Computed values

At the DFT-r2SCAN level, the point defect Zn<sub>In</sub> in Na<sub>5</sub>InS<sub>4</sub> in P2<sub>1</sub>/m (substituted fraction x = 1/4) shows a substitution energy E<sub>sub</sub> of 1.75 eV. At the r2SCAN+SOC level, Al substituting for Ge in ZrPdGe in Pnma (1 in 8) (remark: doubtful: it includes the strain energy of another functional's geometry) shows a substitution energy E<sub>sub</sub> of 0.62 eV. According to vdW-DF3-opt1, the point defect Cl<sub>Se</sub> (site 2 of 2) in Pt<sub>3</sub>Se<sub>4</sub> in R-3m (substituted fraction x = 1/16) has a substitution energy E<sub>sub</sub> of 0.00 eV. At the mBEEF level, the point defect Pb<sub>Si</sub> in BaScSi in P4/nmm (substituted fraction x = 1/8) (remark: doubtful: it includes the strain energy of another functional's geometry) shows a substitution energy E<sub>sub</sub> of -0.05 eV.